DFT results

1. Ta5Mo4Pt in P4/mmm, (101) surface, 12.6 Å film: r²SCAN (remark: doubtful: the cells may differ in a second way, such as a distortion that only some of them made, so their differences needn't come from the stated change) density of states within about 0.2 eV of the Fermi level 0.679 states/eV per atom
2. La1 Pd2 Sc1 in P4/mmm: HSE06 density of states within about 0.2 eV of the Fermi level 0.731 states/eV per atom, mean Fermi velocity 5.205 10⁵ m/s
3. Mo1 Pt4 W1, (110) slab, ca. 8 Å thick: PBEsol density of states within about 0.2 eV of the Fermi level 0.893 states/eV per atom
4. Mg1 Y2 in Cmcm, (001) slab, slab thickness = 13.5 Å: r2SCAN+D3(BJ)-ATM density of states within about 0.2 eV of the Fermi level 1.264 states/eV per atom
5. A15 tungsten, (311) slab, slab thickness = 5.9 Å: HSE06 density of states within about 0.2 eV of the Fermi level 0.641 states/eV per atom
6. Fe2 Ni1 W1 in I-4m2: r²SCAN density of states within about 0.2 eV of the Fermi level 0.598 states/eV per atom, mean Fermi velocity 3.651 10⁵ m/s, spin polarisation near the Fermi level -36.51 %, largest spin moment on one atom 2.564 μB
7. Al1 V3 in P4/mmm, (110) slab, slab thickness = 4.3 Å: HSE06 density of states within about 0.2 eV of the Fermi level 0.743 states/eV per atom
8. Au2 Cu1 Ti1 in P4/mmm, (110) slab, slab thickness = 8.4 Å: LDA density of states within about 0.2 eV of the Fermi level 0.900 states/eV per atom, spin polarisation near the Fermi level 3.22 %, largest spin moment on one atom 0.572 μB
9. PtAg in Pmmn, (010) surface, 4.7 Å film: PBEsol density of states within about 0.2 eV of the Fermi level 0.709 states/eV per atom
10. Co1 Fe1 Sb4 in P2/m, (110) slab, slab thickness = 11.2 Å: LDA density of states within about 0.2 eV of the Fermi level 0.754 states/eV per atom, spin polarisation near the Fermi level -7.94 %, largest spin moment on one atom 0.828 μB
11. Au1 Pd1 Sn2 Sr1 in P4/nmm, (100) slab, slab thickness = 4.7 Å: LDA (remark: doubtful) density of states within about 0.2 eV of the Fermi level 0.682 states/eV per atom
12. Cr1 Rh3 in P-6m2, (11-20) slab, slab thickness = 4.0 Å: HSE03 density of states within about 0.2 eV of the Fermi level 0.871 states/eV per atom
13. Mo5 Pt4 in I4/mmm, (110) slab, slab thickness = 11.8 Å: r2SCAN+SOC density of states within about 0.2 eV of the Fermi level 0.996 states/eV per atom
14. RuNiCuAl2 in I4mm, (100) surface, 5.9 Å film: HSE06 density of states within about 0.2 eV of the Fermi level 0.349 states/eV per atom
15. Hf2Zr3N4 in P-3m1, (10-10) surface, 11.1 Å film: HSE06 density of states within about 0.2 eV of the Fermi level 0.393 states/eV per atom
16. Al1 Ru2 Ti1 in P4/mmm: PBEsol density of states within about 0.2 eV of the Fermi level 0.641 states/eV per atom, mean Fermi velocity 3.859 10⁵ m/s